Computed values

## GaIn4As4Sb [Cm, #8], point defect As(In)× (site 2 of 4), 30-atom cell, from the pure elements
PBE+D3(BJ) results
remark: doubtful: it includes the strain energy of another functional's geometry
defect formation energy: 1.68 eV

## Ta2Zr(100) surface [I4/mmm, #139], 6.7 Å film
PBEsol results
surface energy: 2.33 J/m2

## MoVN2 [P-3m1, #164], point defect W(Mo) (site 2 of 2), 1 in 8
PBE results
substitution energy: 0.24 eV

## ordered Al0.5In1.5O3 [R3, #146]
LDA results
bulk modulus: 192 GPa

## HfSnSi2O8 [Imm2]
PBEsol results
mean distance from Hf to its 6 nearest neighbours: 2.042 Å

## MnSb [P63/mmc]
rev-vdW-DF2 results
net moment: 1.39 μB/atom
measured: saturation moment per atom 1.76 μB (0 K)

## galena (lead(II) sulfide) [Fm-3m, #225], (110) face, 10.6 Å film
r2SCAN results
electron affinity: 4.20 eV
measured: PbS (Fm-3m): electron affinity 4.6 eV (300 K)

## epsilon-Ti2N [P42/mnm], (100) surface, 9.9 Å film
PBE results
work function: 3.29 eV

## VSi [Amm2, #38]
PBE results
lattice constant a: 3.884 Å
lattice constant b: 2.985 Å
lattice constant c: 4.552 Å
density: 4.972 g/cm³
mean distance to the nearest neighbour: 2.531 Å
shortest distance between two atoms: 2.531 Å

## Zn2PBr [R3m], sheet, 4 layers
PBE+D3(BJ) results
calculated band gap: 0.00 eV

## Sn2ZnMgO6 [R3, #146], point defect Bi(Sn) (site 2 of 2), 1 in 8
r2SCAN results
calculated gap between filled and empty levels: 0.132 eV

## cobalt (Co) [Fm-3m, #225], (111) face, 8.1 Å film
PBE results
surface energy: 2.06 J/m2
measured: Co (Fm-3m): mean surface energy 2.282 J/m² (high temperature, near melting point)

## Ti2N2O [Cc, #9]
HSE06 results
calculated widest gap near the Fermi level: 2.467 eV
calculated gap between filled and empty levels: 2.467 eV

## zinc-blende aluminum phosphide(110) surface [F-43m, #216], 15.5 Å film
PBE results
electron affinity: 4.46 eV

## molybdenum diselenide (MoSe2), point defect P(Se) in a sheet, 7.14% P
PBEsol results
net spin moment of the cell: 1 μB
largest spin moment on one atom: 0.212 μB

## cubic tin(II) telluride
HSEsol results
calculated gap between filled and empty levels: 0.148 eV

## Ga2AlPSb2 [P3m1], (11-20) surface, 8.4 Å film
PBEsol results
electron affinity: 4.15 eV

## IrSi [P213], (001) surface, 4.7 Å film
PBEsol results
electron affinity: 4.84 eV

## ZrPtP2F2 [Pm], sheet, 2 layers
rev-vdW-DF2 results
calculated band gap: 0.00 eV

## B2 CoFe [Pm-3m], (110) surface, 5.9 Å film
LDA results
net moment: 2.22 μB/atom

## NiCoAl [F-43m], (110) surface, 7.8 Å film
PBE results
density of states within about 0.2 eV of the Fermi level: 1.300 states/eV per atom
spin polarisation near the Fermi level: -67.58 %
largest spin moment on one atom: 1.314 μB

## Zr3HfC2Si2 [Pm, #6]
r2SCAN results
volume: 14.5 Å³/atom

## Hg2SiO4 [Fddd], Sb substituting for Si, 1 in 4
vdW-DF-cx results
remark: doubtful
net spin moment of the cell: 0.136 μB
largest spin moment on one atom: 0.012 μB

## δ′-NbN [P63/mmc], (11-20) surface, 7.4 Å film
PBE results
remark: doubtful: it includes the strain energy of another functional's geometry
surface energy: 2.68 J/m2

## PbSnS2 [C2/m], (100) surface, 20.6 Å film
PBEsol results
mean distance to the nearest neighbour: 2.691 Å
distance between the film's outermost nuclei: 18.93 Å
shortest distance between two atoms: 2.621 Å

## ordered Sn0.5Ge0.25Si0.25 [P3m1, #156], point defect In(Sn) (next to 1 Si and 3 Sn), 25% In
r2SCAN results
lattice constant a: 4.184 Å
lattice constant c: 14.55 Å
mean distance from the doped site to its 4 nearest neighbours: 2.770 Å
change in volume per atom: -1.354 %

## cadmium chloride (CdCl2) [R-3m, #166], two-dimensional structure, 2 layers
HSE06 results
ionization energy: 8.87 eV

## Nb2CN [P-3m1, #164], point defect Va(N)× (site 2 of 2), 48-atom cell
SCAN results
density of states within about 0.4 eV of the Fermi level: 0.406 states/eV per atom

## NiCoSi2(010) surface [Pmc21, #26], 17.5 Å film
PBE results
work function: 4.18 eV

## PdTiGe(10-10) surface [P-62m, #189], 7.6 Å film
PBE results
remark: doubtful
density of states within about 0.2 eV of the Fermi level: 0.624 states/eV per atom

## Sn4RuMg [I4/mcm, #140], point defect Mg(i)×, 24-atom cell, from the pure elements
PBEsol results
remark: doubtful: it includes the strain energy of another functional's geometry
defect formation energy: 1.92 eV

## GaInSSe [R3m, #160], two-dimensional structure, 1 layer
PBE results
calculated band gap: 1.89 eV